Formula, Space group, System, Method, Remark, Surface energy σ [J m-2]
(11-20) BiAuPd₄Mg₂ surface, "R-3m, no. 166", film 11.3 angstroms in thickness, GGA-PBEsol, -, 1.03
(100) Bi₂In₃Sr₂ surface, "C2/m, no. 12", film 11.2 angstroms in thickness, HSE, doubtful: it includes the strain energy of another functional's geometry, 0.37
(110) PtSr₂H₆ surface, "Cmce, no. 64", film 10.2 angstroms in thickness, rev-vdW-DF2, doubtful: it includes the strain energy of another functional's geometry, 0.75
(110) SnCuPdSc surface, "F-43m, no. 216", film 6.8 angstroms in thickness, HSEsol, doubtful: it includes the strain energy of another functional's geometry, 1.46